First-principles data

## bare (010) β-Ga2O3, surface Ga atom (bonded to 3 O, and to N of the adsorbate; 0.1 Å above the adsorbate-free surface's top heavy atom) beside reacted SiH(NMe2)3 (split into C4H12N2Si (on Ga and O), H (on Ga) and C2H6N (on Ga)), adsorption density 0.73 nm⁻²
PBEsol ΔSCF on r²SCAN+rVV10 geometries results
remark: its lab check passed, but had no case like this; the surface is metastable, as it has a lower form; its calibration, in a metal, may not carry over; other products may be lower
Ga 2p3/2 core ionization energy (relative to the vacuum level of the surface with no adsorbate, calibrated using one experimental peak): 1122.60 eV

## clean GaN(10-10), surface Ga atom (bonded to 3 N, and to F of the adsorbate; 0.2 Å below the adsorbate-free surface's top heavy atom) beside reacted hexafluoroacetylacetone (enol) (split into C5HF6O2 (on Ga and N) and H (on N)), adsorption density 1.01 nm⁻²
HSE06 ΔSCF on r²SCAN+rVV10 geometries results
remark: its lab check passed, but had no case like this; its calibration, in a metal, may not carry over; other products may be lower
Ga 2p3/2 core ionization energy (relative to the vacuum level of the surface with no adsorbate, calibrated using one experimental peak): 1122.98 eV